Calculated properties

formula & space group & method & result \\
\hline
rhombohedral YSc(BO₃)₂ & No. 148 & DFT-r2SCAN & m_n* parallel to the (001) plane 1.9 m_e; m_e*[001] 2.2 m_e \\
tetragonal La₃RhSe₂ & No. 139 & r2SCAN+rVV10 & abs. cross section per particle volume (small sphere in water, 400–700 nm) 13 μm²/μm³; abs. cross section per particle volume (small sphere in water, 700–1350 nm) 13 μm²/μm³ \\
Cs3NaIn2Br6 & C2/m & r2SCAN+rVV10 & energy above the hull (EAH) 85 meV/atom; cohesive energy E_c 2.97 eV per atom; calculated density 4.04 g/cm³ \\
triclinic Ti(N₃)Cl₃ (titanium azide trichloride) & No. 2 & r2SCAN+rVV10 & conduction-band effective mass 11.00 m_e \\